Relaxed structures from a DFT study of Ca on Ta's site in Ta2O5 (C2/c)

They can include metastable forms and reference structures, such as a clean host or a free molecule. Learned potentials proposed many of the starting structures, and made any amorphous part.

A periodic cell (CaO50Ta19, charge -1, net moment 2 μB), relaxed in DD-RSH-CAM with forces of up to 0.17 eV/Å left:
70
Lattice="6.4114 -7.3006 0.0282 -7.7548 -2.4335 5.341 -5.068 -7.3006 -5.3974" pbc="T T T"
Ta -0.963 -13.318 -4.129
O -5.683 -7.065 -4.123
Ta -3.649 -10.868 -3.948
Ca -3.622 -6.165 -3.885
O -1.757 -10.073 -3.384
O -1.826 -14.91 -3.336
O 2.003 -11.752 -2.772
O -4.235 -9.397 -2.831
O -0.793 -12.42 -2.565
O -7.203 -9.968 -2.6
O -0.825 -7.549 -2.6
O -3.264 -11.763 -2.063
O 3.155 -9.369 -2.003
O -3.256 -6.988 -1.794
Ta -7.846 -8.514 -1.479
Ta -4.236 -13.306 -1.356
Ta -1.41 -10.896 -1.428
O -6.07 -7.816 -1.401
Ta -1.474 -6.082 -1.422
O -6.046 -12.753 -1.344
O 0.329 -10.22 -1.272
Ta 2.096 -6.094 -1.285
O 0.34 -5.44 -1.303
Ta 2.125 -10.929 -1.249
Ta -4.287 -8.484 -1.217
O -8.801 -11.901 -0.753
O -2.544 -14.3 -0.673
O -2.441 -9.394 -0.668
O 3.929 -6.956 -0.671
O -2.461 -4.526 -0.655
O -5.012 -14.918 -0.485
O 1.458 -2.72 -0.15
O -4.918 -9.999 -0.125
O 1.495 -7.58 -0.13
O -4.926 -5.111 -0.107
O -7.803 -14.415 0.095
O -1.475 -11.918 0.061
O -7.82 -9.46 0.064
O -1.481 -2.206 0.072
O -1.423 -7.035 0.158
O -10.211 -10.241 0.492
O -3.959 -12.525 0.643
O -3.959 -7.65 0.707
O 2.415 -5.175 0.678
O -3.936 -2.737 0.738
Ta -8.537 -10.954 1.194
Ta -2.113 -8.517 1.245
Ta -8.548 -6.092 1.25
Ta -2.145 -3.659 1.247
O -6.72 -11.622 1.275
O -6.741 -6.729 1.296
Ta -4.962 -10.991 1.417
O -0.332 -9.191 1.377
Ta 1.435 -8.515 1.443
Ta -4.972 -6.073 1.433
O -0.338 -4.266 1.384
O -3.126 -10.048 2.007
O -3.08 -5.217 2.015
O -9.402 -7.543 2.102
O -5.644 -9.485 2.518
O 0.84 -6.933 2.468
O -5.564 -4.625 2.564
O -8.507 -5.036 2.735
O -2.118 -7.579 2.804
O -4.636 -2.071 3.336
O -4.608 -6.991 3.36
Ta -2.794 -10.918 3.934
Ta -2.769 -6.113 3.94
O -0.995 -10.271 4.077
Ta -5.627 -3.612 4.119
